Simulation summary

formula	functional	remark	result
the reaction MoO(CH3)Cl2* + H* → MoOCl2* + CH4* on Mo(110)	harmonic transition-state theory on optB88-vdW//rev-vdW-DF2	the same calculation in rev-vdW-DF2 missed its lab check on barriers; a lower path, on which other bonds change too, may exist; the barrier may be far too high, as the path may not begin at the reactant's lowest pose; further bonds break past the saddle	log10 of the reverse rate constant in s⁻¹ at 300 °C, per site at unit coverages -1.2
reaction TiCpCl* → Ti(Cp)* + Cl* on Si-terminated C49-TiSi2(021) (axes a < c < b)	harmonic transition-state theory on r²SCAN+rVV10//rev-vdW-DF2	the same calculation in rev-vdW-DF2 missed its lab check on barriers; the saddle has no imaginary mode on a rigid slab; the surface itself rearranges; the barrier may be far too high, as the path may not begin at the reactant's lowest pose	log10 of the reverse rate constant in s⁻¹ at 300 °C, per site at unit coverages 4.1
decomposition of surface-bound CH3CH2CH3 to surface-bound CH3CH2CH2 and hydrogen adatom on Ru(10-15)	harmonic transition-state theory on RPBE//rev-vdW-DF2	-	log10 of the reverse rate constant in s⁻¹ at 300 °C, per site at unit coverages 4.3; log₁₀ of the surface reaction probability per collision from the gas phase at 300 °C -10.3
reaction MoF5* + Si* → MoF4* + SiF* on Si-terminated tetragonal MoSi2(112)	harmonic transition-state theory on optB88-vdW//rev-vdW-DF2	the same calculation in rev-vdW-DF2 missed its lab check on barriers; the surface itself rearranges; further bonds break past the saddle	log10 of the reverse rate constant in s⁻¹ at 300 °C, per site at unit coverages 5.5